DFT results

Within binary-encounter-Bethe (BEB) theory on Hartree-Fock orbitals with an ωB97M-V threshold, gaseous GaMe(NH2) (name: amido(methyl)gallium) (remark: not checked against measurements) is found to have a maximum total ionisation cross section by electron impact of 8.80 Å² and an electron energy E_max at peak ionization cross section of 73 eV.